DFT results

Crystal & Space group & Functional & Bulk modulus [GPa] \\
\hline
intermetallic VCoBe$_{2}$ & I4/mmm, #139 & r2SCAN & 161 \\
HfV2Ga4 & I4/mmm & r2SCAN & 149 \\
O$_{6}$TeWZn & I222, #23 & r2SCAN & 36 \\
intermetallic NaCoIn$_{5}$ & P4/mmm, #123 & r2SCAN & 50 \\
NbNiB (niobium nickel boride) & Cmcm, #63 & r2SCAN & 255 \\
F$_{3}$Ir$_{2}$MnO$_{5}$Rh & Pmn2$_{1}$, #31 & r2SCAN+U & 173 \\
BiCuPdO4 & C2/c & r2SCAN+rVV10 & 161 \\
GdNbN$_{2}$ (gadolinium niobium nitride) & P6$_{3}$/mmc, #194 & r2SCAN & 240 \\